Calculated properties

Crystal, Method, Remark, Result
isolated W adatom on Ru(10-10), DFT (PBEsol), -, "shortest adatom–Ru bond length at the global-minimum site 2.41 angstrom; adatom height at the lowest-energy site, relative to the outermost atom of the clean surface 1.34 angstrom; QTAIM (Bader) charge at the minimum-energy site 0.48 e; absolute Hirshfeld spin moment of the adatom at its most stable site 0.00 μ_B"
a single Cu adatom on one layer of pseudomorphic Ru on Ir(111), r2SCAN+rVV10, the program warned about an electronic state; the added element's arrangement is assumed, "nearest-neighbour distance to Ru at the saddle point for the most facile hop 2.41 angstrom; perpendicular height at the transition state for the most favourable hop, referenced to the clean surface's highest atom 1.93 angstrom; Bader charge at the transition state of the lowest-barrier hop 0.09 e; unsigned Hirshfeld spin moment of the adatom in the transition state for the easiest hop 0.00 μ_B"